Computed values

SevenNet-l3i5 (machine-learned potential) run on PdNi2Co2In (P3m1, #156) finished: heat of formation = 0.08 eV atom⁻¹
r2SCAN+D3(BJ) run on In3AlP3As (Cm, #8), +2.4% (010) biaxial strain, out-of-plane dimension fixed finished: hole effective mass (harmonic mean over directions) = 0.184 mₑ
M06-SX run on carbon ditelluride (CTe2) (P4_2/mnm, #136) finished: calculated energy gap = 1.80 eV
HSE06+D3 run on CO2 (P42/mnm), at 6 GPa finished: unit-cell parameter a = 3.887 Å, cell parameter along the c axis = 4.414 Å, mass density = 2.192 g/cm³, mean NN distance = 1.159 Å, d_min(O–first shell) = 1.159 Å, maximum distance from O to its first-shell neighbors = 1.159 Å; vs experiment: CO2 (dry ice, Pa-3) at ambient pressure: density = 1.563 g/cm³
LDA run on C4H6N2O4 (P-1, #2), under an applied pressure of 3 GPa (remark: doubtful) finished: hole effective mass (harmonic mean over directions) = 2.990 mₑ
optPBE-vdW run on FeNiAg2 (P4mm), on the lattice of FeNiCu2 finished: magnetization M = 0.72 Bohr magnetons per atom
OFR2 run on Lu3C2 (P-3m1) finished: heat of formation = -0.53 eV atom⁻¹
PBEsol run on Cu2HgSiSe4 (Pmn21) finished: reflectance at 589 nm = 35.31 %, real refractive index (589 nm) = 3.678, absorption index k at 589 nm = 0.927, real refractive index (193 nm) = 1.927, absorption index k at 193 nm = 1.964, onset energy of strong light absorption (abs. coeff. 10/μm) = 1.550 eV
PBEsol run on ZrAlNi6 (P4/mmm, #123), cell parameters taken from ZrCoNi6 finished: mean density of states in a window of roughly ±0.2 eV centred on EF = 0.784 states/eV per atom, Voigt–Reuss–Hill shear modulus = 90.13 GPa, polycrystalline Young's modulus (Hill) = 236.9 GPa, C11 = 353.7 GPa, C12 = 105.9 GPa, C13 = 176.2 GPa
r2SCAN run on Ni2In (Cmcm, #63), under uniaxial strain of +3% in the [100] direction finished: maximum distance from Ni to its first-shell neighbors = 2.836 Å, average lateral strain = -1.241 %
r2SCANh run on C12H8AuN5O3 (C2, #5), biaxial ε∥ = -0.75%, (001) plane finished: calculated minimum direct band gap = 2.242 eV
r2SCAN run on LiVRuSi (F-43m) finished: CBM effective mass = 0.56 mₑ
PET-OMat-S (machine-learned potential) run on CeFe2Ga3 (P6/mmm) finished: cell volume per atom = 16.6 Å3/atom
r2SCAN run on Fe2Ni7 (P-62m, #189) finished: unit-cell parameter a = 6.793 Å, cell parameter along the c axis = 2.447 Å, mass density = 8.873 g/cm³, mean NN distance = 2.391 Å
MACE-MPA-0 (machine-learned potential) run on YIn2AlN4 (I4/mmm, #139) finished: frequency of the lowest Γ-point optical mode (negative values denote imaginary frequencies) = -340.5 cm^-1
MACE-MPA-0 (machine-learned potential) run on Sc2ZrTiCo4 (P4/mmm, #123) finished: C44 = 45.57 GPa, VRH Poisson's ratio = 0.334, longitudinal wave speed cL in a polycrystal = 5.634 km s⁻¹, polycrystalline shear wave velocity = 2.812 km s⁻¹, Debye temperature from elastic constants = 381.6 K